First-principles data

hexagonal Nb$_{5}$Ge$_{3}$ in P6$_{3}$/mcm, r2SCAN structure; LAK + Boltzmann transport with a constant mean free path (remark: not checked against measurements); relative resistivity change in a transverse magnetic field (orbital effect, averaged over three axes, B times mean free path of 100 T nm): 4.8 %; relative resistivity change in a transverse magnetic field (orbital effect, averaged over three axes, B times mean free path of 1000 T nm): 85 %; longitudinal orbital MR (three-axis average, field × mean free path = 100 T nm): 2.3 %; longitudinal orbital MR (three-axis average, field × mean free path = 1000 T nm): 40 %
hexagonal Cu$_{4}$Zr$_{3}$Si$_{2}$ in P$\bar{6}$2m, r2SCAN structure; r²SCAN + Boltzmann transport with a constant mean free path (remark: not checked against measurements); relative resistivity change in a transverse magnetic field (orbital effect, averaged over three axes, B times mean free path of 100 T nm): 2.5 %; relative resistivity change in a transverse magnetic field (orbital effect, averaged over three axes, B times mean free path of 1000 T nm): 76 %; longitudinal orbital MR (three-axis average, field × mean free path = 100 T nm): 0.90 %; longitudinal orbital MR (three-axis average, field × mean free path = 1000 T nm): 14 %
tetragonal Sn$_{2}$AuLi$_{2}$ in I4$_{1}$/amd, r2SCAN structure; r²SCAN + Boltzmann transport with a constant mean free path (remark: not checked against measurements); relative resistivity change in a transverse magnetic field (orbital effect, averaged over three axes, B times mean free path of 100 T nm): 2.7 %; relative resistivity change in a transverse magnetic field (orbital effect, averaged over three axes, B times mean free path of 1000 T nm): 52 %; longitudinal orbital MR (three-axis average, field × mean free path = 100 T nm): 1.0 %; longitudinal orbital MR (three-axis average, field × mean free path = 1000 T nm): 16 %
orthorhombic Cu$_{2}$GeS$_{3}$ in Imm2, r2SCAN structure, axes a < c < b; PBEsol + Boltzmann transport with a constant mean free path (remark: not checked against measurements; its Fermi surface is small, so slight doping could change this greatly; it has a gap, or nearly one, in some functional, so may be no metal); relative resistivity change in a transverse magnetic field (orbital effect, averaged over three axes, B times mean free path of 100 T nm): 2.7 %; relative resistivity change in a transverse magnetic field (orbital effect, averaged over three axes, B times mean free path of 1000 T nm): 120 %; longitudinal orbital MR (three-axis average, field × mean free path = 100 T nm): 0.38 %; longitudinal orbital MR (three-axis average, field × mean free path = 1000 T nm): 4.5 %
B2 InPd, r2SCAN structure; LAK + Boltzmann transport with a constant mean free path (remark: not checked against measurements); relative resistivity change in a transverse magnetic field (orbital effect, averaged over three axes, B times mean free path of 100 T nm): 0.51 %; relative resistivity change in a transverse magnetic field (orbital effect, averaged over three axes, B times mean free path of 1000 T nm): 15 %; longitudinal orbital MR (three-axis average, field × mean free path = 100 T nm): 0.14 %; longitudinal orbital MR (three-axis average, field × mean free path = 1000 T nm): 6.2 %
Cr3Si-type Mo$_{3}$Si, r2SCAN structure; r²SCAN + SOC + Boltzmann transport with a constant mean free path (remark: not checked against measurements); relative resistivity change in a transverse magnetic field (orbital effect, averaged over three axes, B times mean free path of 100 T nm): 1.6 %; relative resistivity change in a transverse magnetic field (orbital effect, averaged over three axes, B times mean free path of 1000 T nm): 35 %; longitudinal orbital MR (three-axis average, field × mean free path = 100 T nm): 0.18 %; longitudinal orbital MR (three-axis average, field × mean free path = 1000 T nm): 2.5 %
Ba3Ge2N2 in P21/m, r2SCAN structure, axes b < a < c; HSE06 + Boltzmann transport with a constant mean free path (remark: not checked against measurements; without dispersion, so weakly bound layers or chains may lie too far apart); relative resistivity change in a transverse magnetic field (orbital effect, averaged over three axes, B times mean free path of 100 T nm): 1.3 %; relative resistivity change in a transverse magnetic field (orbital effect, averaged over three axes, B times mean free path of 1000 T nm): 63 %; longitudinal orbital MR (three-axis average, field × mean free path = 100 T nm): 1.3 %; longitudinal orbital MR (three-axis average, field × mean free path = 1000 T nm): 50 %
KPb2 in P63/mmc, r2SCAN structure; HSE06 + Boltzmann transport with a constant mean free path (remark: not checked against measurements); relative resistivity change in a transverse magnetic field (orbital effect, averaged over three axes, B times mean free path of 100 T nm): 2.4 %; relative resistivity change in a transverse magnetic field (orbital effect, averaged over three axes, B times mean free path of 1000 T nm): 58 %; longitudinal orbital MR (three-axis average, field × mean free path = 100 T nm): 0.73 %; longitudinal orbital MR (three-axis average, field × mean free path = 1000 T nm): 15 %
monoclinic La$_{6}$Ge$_{3}$I$_{5}$ in C2/m, r2SCAN structure, axes b < c < a; HSE06 + Boltzmann transport with a constant mean free path (remark: not checked against measurements; without dispersion, so weakly bound layers or chains may lie too far apart); relative resistivity change in a transverse magnetic field (orbital effect, averaged over three axes, B times mean free path of 100 T nm): 3.0 %; relative resistivity change in a transverse magnetic field (orbital effect, averaged over three axes, B times mean free path of 1000 T nm): 79 %; longitudinal orbital MR (three-axis average, field × mean free path = 100 T nm): 1.1 %; longitudinal orbital MR (three-axis average, field × mean free path = 1000 T nm): 13 %
cubic HgCsCl$_{3}$, r2SCAN structure; r²SCAN + SOC + Boltzmann transport with a constant mean free path (remark: not checked against measurements; without dispersion, so weakly bound layers or chains may lie too far apart; its Fermi surface is small, so slight doping could change this greatly; it has a gap, or nearly one, in some functional, so may be no metal); relative resistivity change in a transverse magnetic field (orbital effect, averaged over three axes, B times mean free path of 100 T nm): 4.6 %; relative resistivity change in a transverse magnetic field (orbital effect, averaged over three axes, B times mean free path of 1000 T nm): 110 %; longitudinal orbital MR (three-axis average, field × mean free path = 100 T nm): 0.15 %; longitudinal orbital MR (three-axis average, field × mean free path = 1000 T nm): 0.67 %
LiIrB in Fddd, r2SCAN structure, axes a < b < c; r²SCAN + Boltzmann transport with a constant mean free path (remark: not checked against measurements); relative resistivity change in a transverse magnetic field (orbital effect, averaged over three axes, B times mean free path of 100 T nm): 1.4 %; relative resistivity change in a transverse magnetic field (orbital effect, averaged over three axes, B times mean free path of 1000 T nm): 55 %; longitudinal orbital MR (three-axis average, field × mean free path = 100 T nm): 0.45 %; longitudinal orbital MR (three-axis average, field × mean free path = 1000 T nm): 8.0 %
rock-salt YTe in Fm$\bar{3}$m, r2SCAN structure; HSE06 + Boltzmann transport with a constant mean free path (remark: not checked against measurements; without dispersion, so weakly bound layers or chains may lie too far apart; the lattice has imaginary phonons at 295 K in one or more functionals); relative resistivity change in a transverse magnetic field (orbital effect, averaged over three axes, B times mean free path of 100 T nm): 0.87 %; relative resistivity change in a transverse magnetic field (orbital effect, averaged over three axes, B times mean free path of 1000 T nm): 14 %; longitudinal orbital MR (three-axis average, field × mean free path = 100 T nm): 0.49 %; longitudinal orbital MR (three-axis average, field × mean free path = 1000 T nm): 3.3 %
monoclinic NiSc$_{3}$Si$_{3}$ in C2/m, r2SCAN structure, axes b < a < c; LAK + Boltzmann transport with a constant mean free path (remark: not checked against measurements); relative resistivity change in a transverse magnetic field (orbital effect, averaged over three axes, B times mean free path of 100 T nm): 1.9 %; relative resistivity change in a transverse magnetic field (orbital effect, averaged over three axes, B times mean free path of 1000 T nm): 46 %; longitudinal orbital MR (three-axis average, field × mean free path = 100 T nm): 1.1 %; longitudinal orbital MR (three-axis average, field × mean free path = 1000 T nm): 28 %
trigonal ZrLiSe$_{2}$ in P$\bar{3}$m1, r2SCAN structure; LAK + Boltzmann transport with a constant mean free path (remark: not checked against measurements; the lattice has imaginary phonons at 295 K in one or more functionals); relative resistivity change in a transverse magnetic field (orbital effect, averaged over three axes, B times mean free path of 100 T nm): 0.29 %; relative resistivity change in a transverse magnetic field (orbital effect, averaged over three axes, B times mean free path of 1000 T nm): 18 %; longitudinal orbital MR (three-axis average, field × mean free path = 100 T nm): 0.11 %; longitudinal orbital MR (three-axis average, field × mean free path = 1000 T nm): 8.5 %
rhombohedral Mo$_{6}$AgS$_{8}$ in R$\bar{3}$, r2SCAN structure; r²SCAN + SOC + Boltzmann transport with a constant mean free path (remark: not checked against measurements); relative resistivity change in a transverse magnetic field (orbital effect, averaged over three axes, B times mean free path of 100 T nm): 1.8 %; relative resistivity change in a transverse magnetic field (orbital effect, averaged over three axes, B times mean free path of 1000 T nm): 43 %; longitudinal orbital MR (three-axis average, field × mean free path = 100 T nm): 1.1 %; longitudinal orbital MR (three-axis average, field × mean free path = 1000 T nm): 24 %
YPt2B in P6222, r2SCAN structure; HSE06 + Boltzmann transport with a constant mean free path (remark: not checked against measurements); relative resistivity change in a transverse magnetic field (orbital effect, averaged over three axes, B times mean free path of 100 T nm): 2.4 %; relative resistivity change in a transverse magnetic field (orbital effect, averaged over three axes, B times mean free path of 1000 T nm): 94 %; longitudinal orbital MR (three-axis average, field × mean free path = 100 T nm): 0.63 %; longitudinal orbital MR (three-axis average, field × mean free path = 1000 T nm): 13 %